Task: estimate the r2SCAN+rVV10 result for a film of cubic Ar (100) on monoclinic Zn₂V₂O₇ (110).
Answer: ideal work of separation 0.169 J m⁻², shortest nearest-neighbor distance across the interface 3.29 Å and interface dipole -0.279 eV

Task: estimate the r2SCAN+rVV10 result for a film of rhombohedral B₆As (011̄2) on hexagonal GaN (101̄0).
Answer: ideal work of separation 3.13 J m⁻², shortest nearest-neighbor distance across the interface 1.54 Å and interface dipole 0.459 eV

Q: What does r2SCAN+rVV10 give for Fm-3m PtIn2(111) on F-43m BeS(111)A, fit 2 (remark: this method failed a lab check: work of separation)?
A: The ideal work of separation is 0.467 J m⁻².

Task: estimate the r2SCAN+rVV10 result for a film of trigonal Ti₂O (011̄1) on hexagonal InN (101̄0) (remark: this method failed a lab check: work of separation).
Answer: ideal work of separation 3.22 J m⁻²